Calculated properties

At the RPBE level, the Σ = 25 (534) symmetric tilt boundary with a [11-2] tilt axis in fcc Cu (remark: the same calculation in r2SCAN missed its lab check) shows a grain boundary energy of 0.715 J/m^2.

At the DFT (PBEsol) level, the Σ9 (552)/(-1-12)[1-10] asymmetric tilt grain boundary in bcc W (remark: the same calculation in r2SCAN missed its lab check) shows a grain boundary energy of 2.717 J/m^2.

According to RPBE, the twin boundary on the (314) plane of β-Sn (remark: the same calculation in r2SCAN missed its lab check; a lower structure may exist; may depend on the cell's size; sensitive to the k-points) has a grain boundary energy of 0.163 J/m^2.

According to DFT (r2SCAN), the asymmetric 35.4° grain boundary (1 -4 1)/(-11 -4 5) (Σ27) in CsCl-type RuAl (remark: not checked against measurements) has a grain boundary energy of 1.78 J/m^2.

According to DFT (r2SCAN), the Σ13 (31-40)[0001] symmetric tilt grain boundary in hcp Zr (remark: this method missed its lab check; may depend on the cell's size) has a grain boundary energy of 0.5 J/m^2 and an interface excess volume per area of 0.06 Å.

According to DFT (r2SCAN), the (-201) twin boundary in monoclinic HfO2 (remark: not checked against measurements) has a grain boundary energy of 1.540 J/m^2 and a grain-boundary free volume per unit area of 0.60 Å.

According to RPBE, the Σ17 (334)[1-10] symmetric tilt GB of CsCl-type IrAl (remark: not checked against measurements) has a grain boundary energy of 1.349 J/m^2.

At the DFT (r2SCAN) level, the Σ5 (430)/(100)[001] asymmetric tilt grain boundary in fcc Ir (remark: this method missed its lab check) shows a grain boundary energy of 1.814 J/m^2 and an interface excess volume per area of 0.43 Å.

According to DFT (r2SCAN), the Σ5 (001) twist grain boundary in bcc Mo (remark: this method missed its lab check) has a grain boundary energy of 2.285 J/m^2 and an interface excess volume per area of 0.18 Å.

At the DFT (PBEsol) level, the Σ3 (110)/(114) [1-10] asymmetric tilt GB in bcc Ta (remark: the same calculation in r2SCAN missed its lab check; may depend on the cell's size) shows a grain boundary energy of 1.152 J/m^2.

At the RPBE level, the (112)[1-10] symmetric tilt grain boundary in θ-CuAl2 (remark: not checked against measurements; a lower structure may exist; sensitive to the k-points) shows a grain boundary energy of 0.219 J/m^2.

At the RPBE level, the Σ13 (001) twist grain boundary in fcc Al (remark: the same calculation in r2SCAN missed its lab check) shows a grain boundary energy of 0.347 J/m^2.

At the RPBE level, the Σ29 (423)[11-2] symmetric tilt grain boundary in CsCl-type NiAl (remark: not checked against measurements) shows a grain boundary energy of 1.020 J/m^2.

At the DFT (PBEsol) level, the Σ9 (111)/(-1-15)[1-10] asymmetric tilt grain boundary in diamond-cubic Ge (remark: not checked against measurements) shows a grain boundary energy of 0.474 J/m^2.

At the DFT (r2SCAN) level, the Σ17 (410)[001] symmetric tilt grain boundary in diamond-cubic Si (remark: not checked against measurements) shows a grain boundary energy of 0.677 J/m^2 and a grain-boundary free volume per unit area of 0.08 Å.

According to RPBE, the Σ3 [1-10] (55-7)/(-1-13) ATGB in rocksalt TiN (remark: not checked against measurements) has a grain boundary energy of 2.207 J/m^2.

At the DFT (r2SCAN) level, the (41-51) twin boundary in hexagonal close-packed ruthenium (remark: this method missed its lab check) shows a grain boundary energy of 2.239 J/m^2 and an interface excess volume per area of 0.33 Å.

At the DFT (PBEsol) level, the [1-10] symmetric tilt grain boundary Σ67(337) in FCC Ag (remark: the same calculation in r2SCAN missed its lab check; a lower structure may exist; may depend on the cell's size) shows a grain boundary energy of 0.457 J/m^2.

At the DFT (r2SCAN) level, the Σ17 (410)[001] symmetric tilt grain boundary in fcc Au (remark: this method missed its lab check) shows a grain boundary energy of 0.421 J/m^2 and an interface excess volume per area of 0.34 Å.

According to DFT (r2SCAN), the Σ37 (610)[001] symmetric tilt grain boundary in CsCl-type RhAl (remark: not checked against measurements) has a grain boundary energy of 1.326 J/m^2 and an interface excess volume per area of 0.38 Å.

At the DFT (PBEsol) level, the diamond-cubic C Σ3 (55-1)/(117)[1-10] ATGB (remark: not checked against measurements; the boundary was relaxed in a higher electronic state) shows a grain boundary energy of 2.923 J/m^2.

At the DFT (PBEsol) level, the asymmetric 44.4° grain boundary (1 -11 5)/(-1 -1 1) (Σ21) in fcc Rh (remark: not checked against measurements) shows a grain boundary energy of 1.64 J/m^2.

At the DFT (PBEsol) level, the Σ17(530)[001] STGB in rocksalt MgO (remark: not checked against measurements; a lower structure may exist) shows a grain boundary energy of 1.812 J/m^2.

According to DFT (PBEsol), the (31-43) twin boundary in WC-type TaN (remark: not checked against measurements; a lower structure may exist) has a grain boundary energy of 3.530 J/m^2.

At the RPBE level, the 81° asymmetrical (-5 -3 -2)/(1 -3 6) grain boundary of RhSi (MnP structure) (remark: not checked against measurements) shows a grain boundary energy of 1.15 J/m^2.